First-principles data

cubic PtSbAs in P213, temperature: 900, bands: hse06, carriers: holes, doping: 19
functional: AMSET without the carriers' screening of phonons (r2SCAN's bands fitted to HSE06's, with spin-orbit coupling)
hole POP scattering rate at 900 K (undoped crystal): 21.0 per ps
p-type Seebeck coefficient S (10¹⁹ cm⁻³, 900 K, AMSET): 221 μV/K

tetragonal Ag2ZnGeTe4 in I-4, temperature: 900, bands: hse06, carriers: holes, doping: 19
functional: AMSET without the carriers' screening of phonons (r2SCAN's bands fitted to HSE06's, with spin-orbit coupling)
hole POP scattering rate at 900 K (undoped crystal): 54.9 per ps
p-type Seebeck coefficient S (10¹⁹ cm⁻³, 900 K, AMSET): 392 μV/K